In2Sn2O6IBr (Fmmm) / GGA-PBEsol / energy of mixing from InSnO3Br and InSnO3I in the Pmmm structure: 6.163 meV/atom
YScInN3 (I4mm), (110) surface, 4.7 Å film / GGA-PBE / calculated band gap: 0.49 eV